Relaxed structures from a DFT study of a Si dangling bond (backed by three O) near the interface of SiO2 on Si(001) (model 2)

They can include metastable forms and reference structures, such as a clean host or a free molecule. Learned potentials proposed many of the starting structures, and made any amorphous part.

A reaction's end (H8NO84Si167, net moment 1 μB), relaxed in r2SCAN:
260
Lattice="12.1738 0 0 0 12.1738 0 0.0833 -0.0539 29.9199" pbc="T T T"
H 12.114 8.144 0.057
Si 9.069 6.927 0.222
Si 7.024 10.726 0.565
Si 4.105 5.211 0.682
O 7.854 7.92 0.655
Si 0.941 0.388 0.833
O 8.587 5.548 0.917
O 3.839 6.764 1.049
H 3.503 1.212 1.125
Si 10.055 2.984 1.086
Si 11.165 7.724 1.103
O 2.044 11.392 1.137
Si 4.889 1.736 1.244
Si 0.02 4.058 1.231
Si 10.913 11.623 1.263
O 2.983 9.072 1.871
Si 7.315 8.812 1.95
Si 6.136 0.032 2.229
Si 8.731 4.566 2.229
Si 1.135 2.305 2.313
Si 4.732 3.736 2.389
Si 3.534 7.622 2.41
Si 9.914 1.129 2.479
Si 12.057 6.036 2.467
Si 10.991 9.631 2.465
Si 2.51 10.533 2.453
Si 6.742 4.247 3.536
Si 5.583 7.971 3.499
Si 7.927 0.637 3.638
Si 9.029 9.162 3.62
Si 4.343 11.468 3.621
Si 2.954 2.977 3.696
Si 1.797 6.648 3.707
Si 10.267 5.432 3.816
Si 0.635 10.195 3.828
Si 11.639 1.786 3.879
Si 6.126 6.1 4.889
Si 3.675 1.135 4.982
Si 7.306 2.453 4.989
Si 9.642 7.323 5.041
Si 4.937 9.683 5.012
Si 8.491 10.968 5.015
Si 2.389 4.814 5.057
Si 0.045 12.078 5.131
Si 10.964 3.633 5.157
Si 1.218 8.404 5.169
Si 4.291 5.455 6.306
Si 1.889 0.536 6.419
Si 5.486 1.804 6.35
Si 9.108 3.007 6.426
Si 7.856 6.676 6.395
Si 11.5 7.859 6.435
Si 3.102 9.068 6.399
Si 6.703 10.333 6.399
Si 10.333 11.511 6.404
Si 0.611 4.244 6.485
Si 4.88 3.635 7.714
Si 3.68 7.245 7.741
Si 6.097 12.159 7.735
Si 9.737 1.168 7.759
Si 1.247 2.372 7.767
Si 8.5 4.848 7.759
Si 12.143 6.064 7.816
Si 7.282 8.504 7.759
Si 10.938 9.701 7.778
Si 2.481 10.893 7.771
Si 7.921 0.555 9.108
Si 11.581 1.754 9.114
Si 3.066 3.013 9.108
Si 6.687 4.224 9.12
Si 10.317 5.436 9.148
Si 1.836 6.691 9.115
Si 5.467 7.892 9.123
Si 9.108 9.093 9.119
Si 0.62 10.307 9.109
Si 4.292 11.546 9.114
Si 2.446 4.85 10.446
Si 3.667 1.18 10.482
Si 7.29 2.364 10.458
Si 10.941 3.578 10.458
Si 6.098 6.074 10.467
Si 9.727 7.291 10.485
Si 1.226 8.511 10.499
Si 4.876 9.73 10.478
Si 8.527 10.92 10.484
Si 12.193 12.108 10.504
Si 9.116 2.939 11.807
Si 0.602 4.235 11.774
Si 4.275 5.456 11.806
Si 7.911 6.703 11.842
Si 11.546 7.914 11.847
Si 3.05 9.159 11.848
Si 6.698 10.34 11.835
Si 1.858 0.541 11.862
Si 5.483 1.769 11.856
Si 10.362 11.479 11.861
Si 1.256 2.426 13.113
Si 8.504 4.802 13.087
Si 12.121 6.048 13.125
Si 3.686 7.307 13.127
Si 9.712 1.113 13.197
Si 4.91 3.637 13.169
Si 7.349 8.571 13.21
Si 10.982 9.694 13.308
Si 2.437 10.917 13.324
Si 6.033 12.101 13.25
Si 11.605 1.787 14.42
Si 1.803 6.715 14.372
Si 3.082 3.022 14.481
Si 6.742 4.253 14.524
Si 10.269 5.407 14.463
Si 5.514 7.918 14.495
Si 7.867 0.499 14.584
Si 9.145 9.12 14.685
Si 0.613 10.312 14.738
Si 4.264 11.476 14.734
Si 2.541 4.956 15.682
Si 7.397 2.424 15.841
Si 10.965 3.575 15.771
Si 6.35 6.18 15.819
Si 3.663 1.265 15.936
Si 9.402 7.083 15.877
Si 12.186 0.124 15.955
Si 1.161 8.326 15.968
Si 4.842 9.533 16.083
Si 8.491 10.945 16.113
O 7.863 6.638 16.453
Si 0.606 4.464 16.928
Si 4.218 6.006 17.025
Si 10.128 0.238 17.144
Si 11.487 7.263 17.119
Si 5.549 1.982 17.167
Si 9.351 2.563 17.168
Si 1.801 0.896 17.325
Si 3.207 8.195 17.282
Si 6.74 9.907 17.487
O 12.127 5.83 17.597
O 5.292 3.292 18.104
O 6.013 0.829 18.223
H 2.171 11.948 18.227
Si 1.449 2.985 18.487
O 11.34 8.04 18.543
O 9.122 3.292 18.666
Si 4.25 4.381 18.699
O 2.993 8.522 18.897
Si 5.988 11.562 18.92
O 2.866 3.595 19.057
O 9.931 10.145 19.183
Si 7.264 8.378 19.324
Si 10.586 11.621 19.253
O 8.82 7.843 19.428
O 6.246 7.107 19.503
Si 10.242 8.613 19.546
O 4.537 11.35 19.62
O 0.437 2.897 19.766
O 12.12 11.642 19.816
O 4.87 4.913 20.106
O 7.079 11.674 20.158
Si 8.906 3.227 20.261
O 9.711 0.154 20.454
Si 2.932 8.32 20.498
H 7.041 9.197 20.547
O 7.875 2.001 20.61
Si 5.363 6.348 20.649
Si 8.178 0.454 20.77
O 2.348 0.021 20.852
O 10.298 2.91 21.014
O 8.22 4.51 20.973
O 4.056 7.25 20.999
O 1.431 7.925 20.963
O 10.944 8.629 20.998
Si 3.671 11.253 20.973
Si 11.895 2.739 21.189
O 3.252 9.724 21.228
Si 0.759 12.082 21.158
O 0.132 1.275 21.748
Si 12.184 7.891 21.732
O 11.732 6.344 21.814
O 6.297 6.003 21.946
O 4.606 11.702 22.219
O 0.167 3.821 22.288
Si 7.322 4.795 22.308
O 0.603 10.954 22.282
N 8.135 -0.025 22.524
O 6.549 3.421 22.742
H 7.497 11.369 22.683
H 9.072 11.813 22.77
Si 12.034 5.252 22.952
H 7.872 0.694 23.213
O 0.079 8.613 23.199
O 8.245 5.179 23.59
Si 12.208 10.19 23.567
O 1.162 5.76 23.739
Si 4.617 -0.025 23.77
O 4.981 1.545 23.765
O 10.684 10.756 23.816
O 10.819 5.251 24.003
Si 6.106 2.642 24.09
O 3.18 11.853 24.431
Si 9.433 4.768 24.625
O 5.797 11.374 24.56
O 7.382 1.801 24.712
O 9.564 3.15 24.775
O 8.232 10.577 24.849
O 0.964 10.49 24.863
O 3.253 5.15 25.015
O 5.61 6.316 24.977
O 6.308 8.851 24.964
O 5.532 3.707 25.133
Si 9.752 11.051 25.122
Si 1.668 5.355 25.205
O 9.651 0.504 25.262
Si 6.724 10.347 25.394
Si 8.837 1.898 25.478
Si 4.751 5.059 25.532
Si 2.391 10.937 25.506
O 0.98 3.929 25.604
Si 6.048 7.567 25.902
O 3.302 9.659 25.896
O 9.209 5.447 26.075
O 1.313 6.569 26.22
O 10.369 10.12 26.258
O 2.926 2.437 26.556
O 7.395 7.234 26.724
O 0.459 1.509 26.819
Si 1.381 2.87 26.776
O 2.165 11.729 26.888
O 8.674 2.186 27.041
O 4.863 7.881 26.951
O 6.639 10.523 27.001
O 4.73 5.13 27.142
H 3.613 2.581 27.216
Si 8.288 6.009 27.289
Si 3.73 8.963 27.312
O 12.04 8.447 27.519
Si 1.112 7.373 27.619
Si 11.165 9.82 27.632
Si 0.92 0.199 27.694
O 7.307 4.8 27.758
O 12.041 11.16 27.879
O 2.436 8.251 27.956
O 5.457 2.889 28.093
O 1.137 3.654 28.146
Si 5.78 4.482 28.18
O 5.486 0.274 28.276
O 4.402 10.033 28.333
Si 5.816 10.85 28.404
O 9.275 0.109 28.48
O 9.165 6.575 28.524
Si 8.852 1.673 28.563
O 0.931 6.225 28.754
O 10.012 9.752 28.782
Si 5.849 1.645 29.078
O 1.291 0.727 29.176
O 7.447 1.763 29.341
Si 1.32 4.731 29.322
O 9.871 2.613 29.384
O 5.502 5.101 29.632
Si 9.39 11.066 29.603
O 2.9 4.663 29.739

A reaction's end (H8NO84Si167, net moment 1 μB), relaxed in r2SCAN:
260
Lattice="12.1738 0 0 0 12.1738 0 0.0833 -0.0539 29.9199" pbc="T T T"
H 12.129 8.184 0.054
Si 9.069 6.946 0.197
Si 7.022 10.746 0.553
Si 4.106 5.249 0.655
O 7.854 7.932 0.653
Si 0.938 0.418 0.814
O 8.607 5.572 0.921
O 3.865 6.802 1.042
H 3.528 1.235 1.119
Si 10.067 3.013 1.129
Si 11.164 7.757 1.082
O 2.045 11.426 1.132
Si 4.913 1.766 1.219
Si 0.028 4.099 1.227
Si 10.91 11.654 1.261
Si 7.319 8.836 1.936
O 2.989 9.104 1.871
Si 6.147 0.059 2.215
Si 8.733 4.602 2.237
Si 1.138 2.337 2.3
Si 4.737 3.766 2.363
Si 3.542 7.653 2.399
Si 2.514 10.567 2.443
Si 9.925 1.148 2.501
Si 12.057 6.075 2.458
Si 10.994 9.658 2.456
Si 6.736 4.279 3.529
Si 5.587 8 3.495
Si 7.927 0.663 3.638
Si 9.033 9.19 3.612
Si 4.351 11.5 3.608
Si 2.961 3.01 3.675
Si 1.799 6.682 3.693
Si 10.276 5.468 3.817
Si 0.638 10.225 3.817
Si 11.655 1.815 3.881
Si 6.127 6.13 4.888
Si 3.678 1.167 4.968
Si 7.306 2.484 4.984
Si 2.391 4.844 5.041
Si 9.639 7.356 5.038
Si 4.939 9.716 5.003
Si 8.49 10.993 5.011
Si 0.053 12.105 5.125
Si 10.971 3.662 5.152
Si 1.224 8.434 5.156
Si 5.486 1.833 6.341
Si 4.289 5.484 6.298
Si 1.897 0.565 6.41
Si 9.11 3.039 6.416
Si 7.854 6.708 6.393
Si 11.502 7.893 6.42
Si 3.104 9.097 6.39
Si 6.703 10.36 6.394
Si 10.335 11.541 6.393
Si 0.617 4.277 6.475
Si 6.096 0.014 7.725
Si 9.737 1.197 7.747
Si 4.879 3.663 7.703
Si 3.679 7.276 7.732
Si 1.248 2.402 7.756
Si 8.497 4.878 7.752
Si 12.141 6.096 7.804
Si 7.277 8.532 7.756
Si 10.937 9.731 7.769
Si 2.486 10.922 7.762
Si 7.921 0.586 9.096
Si 11.581 1.784 9.101
Si 3.065 3.041 9.099
Si 6.684 4.254 9.111
Si 10.316 5.468 9.137
Si 1.832 6.72 9.104
Si 5.463 7.92 9.118
Si 9.107 9.121 9.11
Si 0.621 10.337 9.097
Si 4.294 11.573 9.107
Si 7.288 2.393 10.447
Si 10.942 3.608 10.443
Si 2.44 4.879 10.436
Si 3.667 1.206 10.472
Si 6.093 6.103 10.463
Si 9.722 7.319 10.476
Si 1.224 8.54 10.487
Si 4.87 9.759 10.476
Si 8.524 10.946 10.473
Si 12.191 12.138 10.488
Si 1.855 0.569 11.848
Si 5.483 1.794 11.845
Si 9.116 2.971 11.79
Si 0.6 4.26 11.765
Si 4.266 5.485 11.799
Si 7.905 6.732 11.836
Si 11.544 7.943 11.832
Si 3.041 9.189 11.845
Si 6.695 10.37 11.827
Si 10.361 11.504 11.849
Si 1.251 2.449 13.104
Si 8.495 4.828 13.076
Si 12.121 6.078 13.111
Si 3.674 7.337 13.122
Si 9.712 1.143 13.176
Si 4.904 3.659 13.152
Si 7.345 8.601 13.204
Si 6.031 12.132 13.242
Si 10.976 9.721 13.302
Si 2.421 10.947 13.321
Si 11.604 1.796 14.406
Si 10.269 5.436 14.44
Si 1.789 6.749 14.373
Si 3.081 3.041 14.467
Si 6.735 4.267 14.513
Si 5.505 7.954 14.484
Si 7.873 0.535 14.563
Si 9.133 9.166 14.683
Si 0.596 10.342 14.745
Si 4.253 11.506 14.716
Si 10.974 3.598 15.728
Si 2.548 4.982 15.659
Si 7.399 2.446 15.84
Si 6.344 6.203 15.796
Si 3.66 1.287 15.928
Si 9.394 7.113 15.856
Si 12.156 0.149 15.971
Si 1.136 8.352 15.982
Si 4.826 9.567 16.069
Si 8.489 11.001 16.108
O 7.862 6.646 16.417
Si 0.617 4.463 16.9
Si 4.215 6.031 17.014
Si 11.465 7.262 17.138
Si 10.113 0.287 17.192
Si 5.553 1.98 17.172
Si 9.365 2.619 17.152
Si 1.796 0.898 17.315
Si 3.198 8.22 17.285
Si 6.729 9.957 17.455
O 12.127 5.826 17.554
O 5.299 3.324 18.056
O 5.976 0.828 18.226
H 2.174 11.937 18.196
Si 1.445 2.984 18.472
O 9.184 3.42 18.601
O 11.284 7.955 18.589
Si 4.249 4.39 18.676
O 3 8.515 18.897
O 2.869 3.596 19.012
Si 6.005 11.567 18.958
O 9.986 10.155 19.079
Si 7.227 8.415 19.312
Si 10.54 11.657 19.325
O 6.252 7.118 19.544
O 8.783 7.912 19.514
Si 10.232 8.651 19.57
O 4.538 11.335 19.619
O 0.432 2.924 19.739
O 12.101 11.684 19.822
O 4.855 4.918 20.079
O 7.111 11.625 20.145
Si 8.899 3.21 20.189
O 7.898 1.96 20.35
O 9.672 0.09 20.543
Si 2.929 8.319 20.507
Si 5.353 6.334 20.669
O 2.348 0.02 20.816
Si 8.124 0.454 20.894
O 8.214 4.478 20.942
O 1.423 7.921 20.946
O 10.288 2.882 20.953
O 4.045 7.239 21.005
O 10.964 8.713 21
Si 3.671 11.255 20.976
Si 11.879 2.754 21.163
O 3.244 9.723 21.226
Si 0.762 12.106 21.159
O 0.171 1.318 21.741
Si 12.18 7.931 21.732
O 11.682 6.398 21.806
O 6.274 5.942 21.949
H 7.685 9.239 21.967
O 0.125 3.868 22.239
O 4.582 11.697 22.229
Si 7.338 4.754 22.293
O 0.627 10.988 22.294
N 7.822 0.345 22.546
H 8.108 9.098 22.565
O 6.641 3.362 22.763
Si 12.001 5.288 22.925
H 7.57 11.606 22.893
H 8.548 0.716 23.137
O 0.107 8.641 23.196
O 8.256 5.23 23.548
Si 12.213 10.22 23.57
O 1.139 5.788 23.703
Si 4.616 -0.004 23.769
O 4.959 1.562 23.778
O 10.701 10.763 23.817
O 10.817 5.27 24.007
Si 6.117 2.62 24.108
O 3.155 11.889 24.413
Si 9.416 4.782 24.593
O 5.721 11.384 24.642
O 9.519 3.164 24.708
O 8.207 10.611 24.828
O 0.961 10.504 24.878
O 7.285 1.893 24.981
O 5.452 3.757 25.035
O 3.213 5.242 25.019
O 5.591 6.361 24.959
O 6.308 8.874 24.976
Si 9.724 11.099 25.064
O 9.622 0.545 25.246
Si 1.627 5.408 25.181
Si 6.716 10.377 25.391
Si 8.82 1.941 25.497
Si 4.723 5.101 25.487
Si 2.391 10.974 25.494
O 0.956 3.978 25.599
Si 6.033 7.593 25.901
O 3.305 9.699 25.895
O 9.19 5.452 26.054
O 1.245 6.622 26.191
O 10.318 10.194 26.254
O 2.908 2.47 26.528
O 7.371 7.237 26.733
O 0.449 1.552 26.813
Si 1.371 2.911 26.755
O 2.158 11.761 26.885
O 4.85 7.903 26.957
O 6.66 10.523 27.017
O 8.854 2.277 27.067
O 4.724 5.149 27.105
H 3.616 2.631 27.16
Si 8.275 6.011 27.267
Si 3.719 8.991 27.302
O 12.01 8.499 27.51
Si 1.079 7.422 27.591
Si 11.136 9.877 27.599
Si 0.911 0.235 27.675
O 7.303 4.797 27.749
O 2.414 8.283 27.937
O 12.023 11.207 27.877
O 5.426 2.906 28.069
O 1.14 3.686 28.139
Si 5.766 4.499 28.139
O 5.495 0.287 28.28
O 4.397 10.051 28.338
Si 5.814 10.86 28.387
O 9.278 0.151 28.502
O 9.155 6.576 28.511
Si 8.893 1.725 28.566
O 0.907 6.268 28.732
O 10.006 9.787 28.782
Si 5.862 1.674 29.042
O 1.282 0.759 29.166
O 7.456 1.826 29.292
Si 1.305 4.778 29.296
O 9.89 2.636 29.444
O 5.489 5.119 29.598
Si 9.386 11.096 29.597
O 2.878 4.718 29.746

A reaction's end (H8NO84Si167, net moment 1 μB), relaxed in HSE06:
260
Lattice="12.1738 0 0 0 12.1738 0 0.0833 -0.0539 29.9199" pbc="T T T"
H 12.087 8.123 0.07
Si 9.048 6.917 0.247
Si 7.027 10.722 0.579
Si 4.104 5.215 0.7
O 7.837 7.907 0.687
Si 0.939 0.382 0.854
O 8.581 5.539 0.946
Si 10.048 2.981 1.109
O 3.866 6.765 1.081
Si 11.144 7.715 1.125
H 3.504 1.205 1.175
O 2.045 11.395 1.165
Si 4.891 1.728 1.271
Si 0.009 4.058 1.252
Si 10.916 11.616 1.291
O 2.984 9.07 1.894
Si 7.31 8.812 1.972
Si 6.143 0.025 2.246
Si 1.131 2.306 2.323
Si 8.731 4.561 2.255
Si 4.738 3.734 2.401
Si 3.537 7.625 2.432
Si 9.917 1.125 2.498
Si 12.048 6.034 2.488
Si 10.99 9.623 2.486
Si 2.513 10.53 2.473
Si 5.583 7.977 3.522
Si 6.741 4.243 3.554
Si 9.027 9.163 3.637
Si 4.348 11.465 3.633
Si 7.93 0.635 3.654
Si 2.955 2.976 3.701
Si 1.794 6.648 3.718
Si 10.265 5.431 3.837
Si 0.635 10.191 3.842
Si 11.641 1.786 3.891
Si 6.128 6.101 4.9
Si 3.677 1.135 4.986
Si 7.307 2.451 5.001
Si 4.939 9.686 5.029
Si 8.492 10.968 5.029
Si 2.389 4.812 5.061
Si 9.64 7.324 5.053
Si 0.046 12.076 5.137
Si 10.966 3.631 5.169
Si 1.22 8.4 5.18
Si 4.291 5.454 6.309
Si 1.891 0.536 6.421
Si 5.486 1.803 6.355
Si 9.11 3.005 6.433
Si 7.856 6.675 6.404
Si 11.5 7.858 6.442
Si 3.103 9.068 6.407
Si 6.705 10.334 6.41
Si 10.335 11.51 6.41
Si 0.614 4.244 6.491
Si 6.098 -0.014 7.739
Si 4.881 3.636 7.714
Si 3.681 7.243 7.742
Si 9.74 1.167 7.761
Si 1.25 2.37 7.767
Si 8.502 4.847 7.761
Si 12.144 6.063 7.819
Si 7.282 8.504 7.764
Si 10.94 9.7 7.781
Si 2.481 10.893 7.772
Si 7.924 0.555 9.105
Si 11.584 1.753 9.11
Si 3.068 3.013 9.106
Si 6.688 4.223 9.117
Si 10.318 5.435 9.147
Si 1.838 6.692 9.113
Si 5.467 7.891 9.121
Si 9.11 9.092 9.118
Si 0.622 10.307 9.108
Si 4.292 11.547 9.111
Si 2.448 4.851 10.439
Si 3.668 1.18 10.476
Si 7.291 2.362 10.45
Si 10.944 3.576 10.451
Si 6.1 6.074 10.46
Si 9.73 7.29 10.48
Si 1.228 8.511 10.495
Si 4.876 9.731 10.47
Si 8.53 10.92 10.478
Si 12.196 12.108 10.498
Si 5.486 1.768 11.846
Si 9.119 2.935 11.794
Si 0.604 4.235 11.762
Si 4.277 5.456 11.796
Si 7.912 6.703 11.833
Si 11.548 7.915 11.838
Si 3.052 9.161 11.838
Si 6.698 10.343 11.822
Si 1.86 0.54 11.852
Si 10.365 11.479 11.851
Si 1.257 2.427 13.097
Si 8.507 4.797 13.067
Si 12.123 6.047 13.11
Si 3.691 7.309 13.111
Si 9.713 1.111 13.184
Si 4.914 3.638 13.152
Si 7.351 8.575 13.191
Si 6.033 12.1 13.238
Si 10.987 9.697 13.296
Si 2.439 10.918 13.311
Si 1.806 6.719 14.349
Si 11.606 1.786 14.401
Si 10.271 5.399 14.44
Si 3.085 3.023 14.458
Si 6.748 4.248 14.505
Si 5.518 7.926 14.476
Si 7.87 0.495 14.566
Si 9.144 9.125 14.663
Si 0.618 10.314 14.724
Si 4.264 11.477 14.72
Si 2.548 4.961 15.652
Si 7.4 2.417 15.821
Si 10.97 3.571 15.751
Si 6.36 6.184 15.785
Si 9.403 7.083 15.838
Si 12.193 0.129 15.935
Si 3.664 1.27 15.914
Si 1.163 8.324 15.946
Si 4.844 9.534 16.068
Si 8.492 10.946 16.095
O 7.87 6.64 16.418
Si 0.613 4.47 16.898
Si 4.228 6.013 16.985
Si 10.133 0.238 17.116
Si 5.549 1.985 17.145
Si 9.353 2.558 17.145
Si 11.485 7.261 17.086
Si 1.801 0.917 17.305
Si 3.208 8.189 17.258
Si 6.738 9.923 17.473
O 12.12 5.829 17.556
O 5.305 3.311 18.058
O 5.989 0.839 18.215
H 2.175 11.978 18.215
Si 1.464 3.01 18.465
O 11.332 8.025 18.512
O 9.111 3.276 18.646
Si 4.268 4.395 18.661
O 2.99 8.488 18.876
Si 5.985 11.575 18.915
O 2.887 3.611 19.014
O 9.971 10.145 19.153
Si 10.6 11.627 19.229
Si 7.27 8.399 19.311
O 8.823 7.865 19.413
O 6.254 7.132 19.499
Si 10.255 8.612 19.523
O 4.546 11.351 19.627
O 0.476 2.947 19.761
O 12.129 11.674 19.794
O 4.887 4.927 20.065
O 7.082 11.689 20.144
Si 8.92 3.223 20.243
O 9.714 0.143 20.427
Si 2.934 8.302 20.478
H 7.051 9.225 20.527
O 7.901 1.998 20.617
Si 5.376 6.351 20.631
O 2.353 0.01 20.847
Si 8.191 0.45 20.76
O 10.324 2.917 20.967
O 8.237 4.5 20.966
O 4.064 7.244 20.986
O 1.439 7.906 20.954
O 10.959 8.618 20.97
Si 3.671 11.24 20.971
Si 0.763 12.101 21.142
Si 11.917 2.768 21.168
O 3.248 9.711 21.197
O 0.161 1.306 21.72
Si 12.192 7.893 21.723
O 11.731 6.356 21.837
O 6.309 5.992 21.923
O 4.589 11.669 22.232
O 0.154 3.837 22.29
Si 7.333 4.787 22.295
O 0.57 10.987 22.27
N 8.16 -0.041 22.512
O 6.555 3.419 22.733
H 7.518 11.358 22.67
H 9.095 11.794 22.75
Si 12.024 5.259 22.969
H 7.905 0.68 23.197
O 0.087 8.638 23.175
O 8.249 5.169 23.582
Si 12.205 10.21 23.556
O 5.003 1.528 23.742
Si 4.624 -0.037 23.773
O 1.15 5.755 23.762
O 10.681 10.756 23.828
O 10.81 5.254 24.018
Si 6.109 2.639 24.076
O 3.197 11.864 24.456
Si 9.423 4.774 24.636
O 5.803 11.36 24.559
O 7.386 1.814 24.712
O 9.559 3.161 24.806
O 0.973 10.507 24.84
O 8.233 10.573 24.867
O 3.24 5.158 25.034
O 5.601 6.313 24.98
O 6.316 8.843 24.983
O 5.507 3.702 25.105
Si 9.75 11.054 25.132
Si 1.657 5.358 25.228
O 9.643 0.506 25.261
Si 6.725 10.342 25.406
Si 8.832 1.901 25.49
Si 4.744 5.054 25.528
Si 2.386 10.949 25.511
O 0.974 3.936 25.639
Si 6.032 7.559 25.913
O 3.282 9.668 25.914
O 9.182 5.462 26.079
O 1.298 6.574 26.236
O 10.371 10.135 26.273
O 2.909 2.428 26.577
Si 1.373 2.874 26.805
O 7.363 7.22 26.753
O 0.446 1.521 26.857
O 4.835 7.875 26.941
O 2.141 11.739 26.888
O 6.629 10.528 27.009
O 8.671 2.165 27.056
O 4.738 5.111 27.136
H 3.603 2.576 27.225
Si 8.268 6.002 27.308
Si 3.716 8.962 27.32
O 12.033 8.456 27.536
Si 1.099 7.377 27.633
Si 11.16 9.828 27.647
Si 0.911 0.202 27.715
O 7.299 4.783 27.772
O 12.035 11.164 27.899
O 2.425 8.252 27.966
O 5.44 2.877 28.114
O 1.148 3.66 28.175
Si 5.771 4.468 28.186
O 5.468 0.261 28.303
O 4.406 10.014 28.344
Si 5.812 10.842 28.417
O 9.28 0.115 28.518
O 9.137 6.564 28.548
Si 8.843 1.671 28.583
O 0.919 6.231 28.766
O 10.009 9.76 28.796
Si 5.834 1.633 29.095
O 1.287 0.713 29.198
O 7.431 1.748 29.346
Si 1.308 4.742 29.346
O 9.843 2.621 29.411
O 5.482 5.093 29.631
Si 9.393 11.067 29.628
O 2.879 4.688 29.785
